With r2SCAN+rVV10 on r2SCAN geometries, we obtain for cleavage through a sheet of Al on Ga sites in the (10-10) plane of hexagonal gallium nitride in P63mc (hexagonal wurtzite, aluminum sheet concentration 1.51 atoms per nm² or 1 for every 4 primitive 2D cells, uncharged cell, split between atomic planes spaced 1.84 Å, each surface exposing both Ga and N) (remark: not checked against measurements) a change in the rigid work of separation per Al atom (from the pure crystal's) of 0.44 eV, a peak traction (in rigid separation, estimated at r2SCAN's peak opening) of 39.0 GPa and a relative change in the peak traction (from the pure crystal's, estimated at r2SCAN's peak opening) of 1.2 %.